DFT results

At the r2SCAN+rVV10 level, the reaction Ru(acac)3 → C15H20O6Ru* + H* (by C-H scission; Ru(acac)3 = tris(acetylacetonato)ruthenium) at a full inhibitor layer of aniline (bound by aniline → C6H6N* + ½ H2; 1.9 per nm²) on clean (0001) surface of ruthenium (supercell area of 1.57 nm²) shows a Bader charge of the reacting Ru atom at the transition state of 0.09 e, a Bader charge of the reacting C atom at the transition state of -0.10 e and a Bader charge of the reacting H atom at the transition state of -0.04 e.